DFT-r2SCAN predicts that TlMnIO6 in P312, trigonal has an electron effective mass m_n* (density of states) of 2.2 mₑ, an effective density of states for electrons at T = 300 K of 8.1e+19 cm^-3, an energy of the next same-spin conduction band above the lowest conduction band of 0.37 eV, a hole effective mass m_h* of 0.70 mₑ, a m*_DOS,h of 0.88 mₑ and an effective density of states for holes at T = 300 K of 2.1e+19 cm^-3.
DFT-r2SCAN gives ZnSiO3 in Ibam, orthorhombic an electron effective mass m_n* (density of states) of 0.45 mₑ, an effective density of states for electrons at T = 300 K of 7.5e+18 cm^-3, a CB1–CB2 separation of 2.68 eV, a hole effective mass m_h* of 9.8 mₑ, a m*_DOS,h of 14 mₑ and an effective density of states for holes at T = 300 K of 1.3e+21 cm^-3.